Computed values

Formula  Symmetry  Case  Method  Result  experiment
orthorhombic MgBeO2 (magnesium beryllium oxide)  Pmn21  -  r2SCAN  density 3.33 g/cm³; energy above competing phases 52 meV/atom; cohesive energy 5.72 eV/atom  -
triclinic ScPmSiO5  P-1  -  r²SCAN+rVV10  density 5.07 g/cm³; energy above competing phases 0 meV/atom  -
ZrSnGe  Cmcm  -  r2SCAN  density 6.87 g/cm³; energy above competing phases 96 meV/atom; cohesive energy 4.76 eV/atom; states at Fermi level 0.42 per eV per atom  -
trigonal TlYNbO2 (thallium yttrium niobium oxide)  P3  -  r2SCAN  density 7.55 g/cm³; energy above competing phases 186 meV/atom; cohesive energy 5.86 eV/atom; states at Fermi level 0.26 per eV per atom  -
cubic Sn7InPd8VHf7  F-43m  -  r2SCAN  density 10.27 g/cm³; energy above competing phases 65 meV/atom; cohesive energy 5.13 eV/atom  -
tetragonal intermetallic ScRuSn2  P42/mnm  -  r2SCAN  density 7.24 g/cm³; energy above competing phases 217 meV/atom; cohesive energy 4.49 eV/atom; states at Fermi level 0.78 per eV per atom  -
orthorhombic Li3O (lithium oxide)  Pmmn  no spin  r2SCAN  density 1.37 g/cm³; cohesive energy 3.36 eV/atom; states at Fermi level 0.12 per eV per atom  -
trigonal Ca2SnI3 (calcium tin iodide)  P-3m1  -  r²SCAN+rVV10  density 4.23 g/cm³; energy above competing phases 4 meV/atom; cohesive energy 3.57 eV/atom  -
Sc2Mg3Co3  P21/m  -  r2SCAN  density 3.99 g/cm³; energy above competing phases 51 meV/atom; cohesive energy 3.55 eV/atom; states at Fermi level 0.58 per eV per atom  -
monoclinic GaGeBi2  Pm  -  r²SCAN+rVV10  density 7.66 g/cm³; energy above competing phases 51 meV/atom; cohesive energy 3.00 eV/atom; states at Fermi level 0.10 per eV per atom  -
monoclinic SnVF4 (tin vanadium fluoride)  P21/c  -  r²SCAN+U+rVV10  density 4.73 g/cm³; energy above competing phases 29 meV/atom  -
berlinite (aluminium phosphate)  P3121  -  r2SCAN  density 2.61 g/cm³; energy above competing phases -80 meV/atom; cohesive energy 5.92 eV/atom  density 2.56 g/cm³ (trigonal, single crystal, 298 K)